DFT results

Q: What does r²SCAN give for InGaSiS4 in I222?
A: The ΔE_f is -0.72 eV/atom.

Q: What does r²SCAN give for Lu3RhPd2Ga3 in P-62m?
A: The ΔE_f is -0.91 eV/atom.

Task: estimate the GGA-PBE result for Hf2Ti2Nb2Mo3 in I4/mmm.
Answer: ΔE_f -0.04 eV/atom

Q: What does r²SCAN give for LiHfTiO4 in Imma (no spin)?
A: The ΔE_f is -3.17 eV/atom.

Task: estimate the r²SCAN result for La2BiO3Br3 in Cmme.
Answer: ΔE_f -2.62 eV/atom

Task: estimate the r²SCAN result for CeScGe in I4/mmm.
Answer: ΔE_f -0.78 eV/atom

Task: estimate the r²SCAN result for AgAs2O6 in P3_112.
Answer: ΔE_f -1.05 eV/atom

Task: estimate the r²SCAN result for Lu3YN4 in P4/mmm.
Answer: ΔE_f -2.03 eV/atom

Task: estimate the GGA-PBE result for EuCo2Al9 in P6/mmm.
Answer: ΔE_f -0.41 eV/atom

Q: What does r²SCAN give for TiSi2O6 in Fdd2?
A: The ΔE_f is -3.06 eV/atom.

Task: estimate the r²SCAN+U result for Sr2NiTaO6 in I4/m.
Answer: ΔE_f -2.79 eV/atom

Task: estimate the PBE+U result for VSbO4 in I4_1md.
Answer: ΔE_f -2.10 eV/atom

Q: What does r²SCAN+D4 give for N3S4Cl in P2_1/m?
A: The ΔE_f is 0.33 eV/atom.

Task: estimate the GGA-PBE result for LuOs2Si2 in I4/mmm.
Answer: ΔE_f -0.66 eV/atom

Q: What does r²SCAN give for TiVB3 in Cmcm?
A: The ΔE_f is -1.01 eV/atom.

Q: What does GGA-PBE give for ZrTaNbB4 in Imm2?
A: The ΔE_f is -0.88 eV/atom.

Q: What does r²SCAN give for Li4SmHg3 in Cmcm?
A: The ΔE_f is -0.33 eV/atom.

Task: estimate the r²SCANh result for Na4SnS4 in P-42_1c.
Answer: ΔE_f -1.17 eV/atom

Q: What does GGA-PBE give for Ba3Rh4Ge4 in I-43m?
A: The ΔE_f is -0.64 eV/atom.

Task: estimate the r²SCAN result for ScTa2Co5B2 in P4/mbm.
Answer: ΔE_f -0.36 eV/atom

Q: What does r²SCAN give for Ni4O5 in P-3m1?
A: The ΔE_f is -0.96 eV/atom.

Task: estimate the r²SCAN result for K2PdBi2 in Cmcm.
Answer: ΔE_f -0.46 eV/atom

Q: What does r²SCAN+rVV10 give for CsHg4Cl5 in Cm?
A: The ΔE_f is -1.02 eV/atom.

Q: What does GGA-PBE give for LiAgMgS2 in Pbcn?
A: The ΔE_f is -0.94 eV/atom.

Q: What does r²SCAN give for Rb4Ni3RhO8 in Amm2?
A: The ΔE_f is -1.25 eV/atom.

Task: estimate the r²SCAN result for TmHf5NiGe2 in Amm2.
Answer: ΔE_f -0.54 eV/atom

Task: estimate the HSE06+D3 result for PbMg2I6 in P-31m.
Answer: ΔE_f -0.98 eV/atom

Q: What does r²SCAN give for Ba3Ag2AuBi3 in Cmcm (no spin)?
A: The ΔE_f is -0.84 eV/atom.

Q: What does GGA-PBE give for Ba2NiRhO6 in Fm-3m?
A: The ΔE_f is -1.53 eV/atom.

Task: estimate the r²SCAN+rVV10 result for LuBiO3 in Pnma.
Answer: ΔE_f -2.57 eV/atom

Q: What does r²SCAN+U give for Ba2CoSiO6 in P2_1?
A: The ΔE_f is -2.55 eV/atom.

Q: What does GGA-PBE give for Ni6PdPt in P4/mmm?
A: The ΔE_f is -0.02 eV/atom.